formula, case, theory, remark, result
the reaction Al(CH3)Cl* → Al(CH3)* + Cl* on Al-terminated RuAl(100), -, optB88-vdW//rev-vdW-DF2, this method puts whole depositions too far uphill, "reaction energy relative to isolated adsorbed species, without coadsorbate interactions 0.49 eV"
unpassivated Co(0001) surface, "reaction MoCl4* → MoCl3* + Cl* (further dissociation; following MoCl5 → MoCl4* + Cl*; the grafted Mo is bonded to seven Co of the surface), lateral cell area of 0.84 nm²", RPBE//r2SCAN+rVV10, not checked against measurements, energy change of the reaction 0.10 eV
elementary step SiBrCH3* + * → SiCH3* + Br* on Mo3Si(110) with Si termination, -, rev-vdW-DF2, not checked against measurements, "reaction energy relative to isolated adsorbed species, without coadsorbate interactions -0.08 eV"
the reaction CH3NC(CH3)NCH* → CH3NC(CH3)NC* + H* on Cu(111), -, rev-vdW-DF2, not checked against measurements, "reaction energy relative to isolated adsorbed species, without coadsorbate interactions 0.13 eV"
Si(110) surface with each topmost Si atom bonded to one H atom, "etch step F2(g) → F (on the site's neighbour H) + F (on the site's own Si), with the surface's Si-H parted, which frees HF (the first reaction of F2 near the Si-Si back bond of (*Si)(*SiH)2SiH), 1.25 nm² slab model", HSE06-D3(BJ)//r2SCAN+rVV10 with a ωB97M-V cluster correction, not checked against measurements, reaction energy from separated reactants to product -6.83 eV
*NH3 → *NH2 + *H over Mo(111), -, optB88-vdW//rev-vdW-DF2, not checked against measurements, "reaction energy relative to isolated adsorbed species, without coadsorbate interactions -0.70 eV"
"methylated amorphous SiO2 as a model for SiOCH, with 2.8 Si–CH3 nm⁻² and 1.4 OH nm⁻²", "reaction [C8H17O3P]H* + Ru(EtCp)2 → [C8H17O3P]Ru(EtCp)* + EtCpH (Ru(EtCp)2 = bis(ethylcyclopentadienyl)ruthenium) at a full inhibitor layer of octylphosphonic acid (bound by OctPO3H2 + OH* → PC8H18O3* + H2O; 0.7 per nm²), slab cell with a surface area of 1.45 nm²", ωB97M-V//r2SCAN+rVV10, not checked against measurements; one patch of a glass that a learned potential made; the slab may have a lower form, ΔEr for forming the adsorbed products from the non-interacting reactants 0.36 eV
*CH3CH2CH2C → *CH3CH2CHC + *H over Ir(211), -, optB88-vdW//rev-vdW-DF2, not checked against measurements, "reaction energy relative to isolated adsorbed species, without coadsorbate interactions -0.25 eV"
reaction AlH(acac)* → Al(acac)* + H* on Al/Sc-terminated Al3Sc(111), acac: acetylacetonate, RPBE//rev-vdW-DF2, this method puts whole depositions too far uphill, "reaction energy relative to isolated adsorbed species, without coadsorbate interactions -0.03 eV"
amorphous Al2O3 with 7.2 OH/nm², "reaction O-H* + AlMe2(OiPr) → O-AlMe(OiPr)* + CH4 (AlMe2(OiPr) = isopropoxodimethylaluminium), slab cell with a surface area of 1.11 nm²", optB88-vdW//r2SCAN+rVV10, not checked against measurements; one patch of a glass that a learned potential made; the slab has a lower form, "ΔEr for forming the adsorbed products from the non-interacting reactants -3.34 eV; ΔEr for non-interacting reactants going to non-interacting products -3.18 eV; byproduct desorption energy, E_des 0.17 eV"
CCHCHCHCCHCHC* dissociation into CHCHCHC* and CCHCHC* on Rh(111), -, optB88-vdW//rev-vdW-DF2, not checked against measurements, "reaction energy relative to isolated adsorbed species, without coadsorbate interactions 0.35 eV"
reaction star-C4* → CCC* + C* on Al/Co-terminated CoAl(110), star-C4: three bare carbon atoms around a fourth, optB88-vdW//rev-vdW-DF2, not checked against measurements; the program warned about an electronic state, "reaction energy relative to isolated adsorbed species, without coadsorbate interactions -1.24 eV"